hafnium chromium aluminum germanide Hf3CrAl3Ge2 (#157), Hf_i^{0}, 27-site supercell by vdW-DF-cx => DOS within ~0.4 eV of E_F 0.592 states/eV per atom